First-principles data

ωB97M-V//ωB97X-D3(BJ) gives the reaction Si3H8⁺(g) → SiH(SiH3)2(g) + H⁺(g) (remark: not checked against measurements) a dissociation energy D_0 of 8.01 eV.

rev-vdW-DF2 predicts that the elementary step Al(N(CH3)2)3* + IrF6* → Al(N(CH3)2)3F* + IrF5* on IrAl(110) with mixed Al/Ir termination (remark: this method puts whole depositions too far uphill; the surface itself rearranges) has a reaction energy with each species adsorbed separately of -2.55 eV.

transition-state theory on RPBE with PBEsol's prefactor predicts that Ru/Ru(0001), single adatom at an A-type step (remark: the same calculation in r2SCAN+rVV10 missed its lab check on barriers) has an interlayer mass-transport rate per path, hopping mechanism, downward, at 25 °C of 0.0010 s⁻¹, an interlayer mass-transport rate per path, hopping mechanism, downward, at 100 °C of 1.4 s⁻¹, an interlayer mass-transport rate per path, hopping mechanism, downward, at 250 °C of 4800 s⁻¹ and an interlayer mass-transport rate per path, hopping mechanism, downward, at 400 °C of 450000 s⁻¹.

a collision-limit estimate on r²SCAN-D4//PBE0-D3(BJ) gives the gas-phase reaction GaH2Ph → GaH2 + Ph (remark: not checked against measurements) a log10 of the upper-bound first-order rate constant (s⁻¹) in the high-pressure limit at 200 °C of -18.8, a log10 of the upper-bound first-order rate constant (s⁻¹) in the high-pressure limit at 300 °C of -12.3 and a log10 of the upper-bound first-order rate constant (s⁻¹) in the high-pressure limit at 400 °C of -7.8.

PBEsol on rescaled r²SCAN geometries gives a free-standing 2.37 nm thick (100) film of Mo (Im-3m) (15 atomic layers, 300 K, current along [011]) (remark: not checked against measurements) a ballistic conductance per unit width G/W of 25.7 G₀/nm, a specific ballistic conductance G_b/A of 0.848 ×10¹⁵ S/m², a ballistic G/A as a fraction of the bulk value of 0.687 and an electrical conductivity normalized to the bulk value for the same constant relaxation time of 0.420.

GGA-PBEsol gives phosphorus-substituted Al0.75Sc0.25N in the wurtzite structure at an anion-site concentration of 8.33% (zero pressure, single Al36Sc12P4N44 SQS realization, lowest switching path found with all atoms free to move independently, 48 f.u.) (remark: not checked against measurements) a transition-state energy for polarization switching, relative to the initial polar state of 67.5 meV per formula unit.

GGA-PBEsol gives a coherent epitaxial Nb layer on clean TiC(100) (remark: the same calculation in r2SCAN+rVV10 missed its lab check on wetting; the program warned about an electronic state) a −E_ads per atom for the first monolayer, relative to free atoms (positive = bound) of 7.15 eV.

GGA-PBEsol predicts that interstitial C in Al2Ti (Cmmm) (with the a axis shorter than b) (remark: not checked against measurements) has a formation energy relative to the most stable C site in the extreme Al-rich limit, where a native defect has zero formation energy of 0.00 eV, a formation energy relative to the most stable C site in the extreme Ti-rich limit, where a native defect has zero formation energy of 0.00 eV and an E_f − E_f,min for C sites at mid-range chemical potentials of 0.00 eV.

a collision-limit estimate on r²SCAN-D4//PBE0-D3(BJ) gives the gas-phase reaction WOCl4(thf) → WOCl4 + THF (thf: tetrahydrofuran) (remark: not checked against measurements) a log10 of the upper-bound first-order rate constant (s⁻¹) in the high-pressure limit at 200 °C of 10.4, a log10 of the upper-bound first-order rate constant (s⁻¹) in the high-pressure limit at 300 °C of 11.9 and a log10 of the upper-bound first-order rate constant (s⁻¹) in the high-pressure limit at 400 °C of 12.8.

TASK predicts that hexagonal PbRh (P6/mmm, No. 191) (remark: not checked against measurements; the lattice has imaginary phonons at 295 K in one or more functionals) has an areal ballistic conductance for transport normal to the (0001) plane of 0.817 ×10¹⁵ S/m², an areal ballistic conductance for transport normal to the (10-10) plane of 0.231 ×10¹⁵ S/m², an areal ballistic conductance for transport normal to the (11-20) plane of 0.235 ×10¹⁵ S/m², an areal ballistic conductance for transport normal to the (10-11) plane of 0.624 ×10¹⁵ S/m² and an average Sharvin conductance per unit area over all plane orientations of 0.471 ×10¹⁵ S/m².

HSE06 ΔSCF on r²SCAN geometries gives C_{Al} in w-aluminum nitride (charge +1, atom: N with 1 C at 1.59 Å and 3 Al at 2.00 Å, 1.6 Å from the defect) (remark: such values missed their lab check) a N 1s binding energy shift with respect to the pristine bulk of 1.60 eV.

HSE06 on r²SCAN+rVV10 geometries predicts that Sb-doped wurtzite GaN with Sb on 4.17% of cation sites (zero pressure, single Ga46Sb2N48 SQS realization, lowest switching path found with all atoms free to move independently, 48 f.u.) (remark: not checked against measurements; the saddle is unconfirmed; may be too low) has a transition-state energy for polarization switching, relative to the initial polar state of 107.9 meV per formula unit.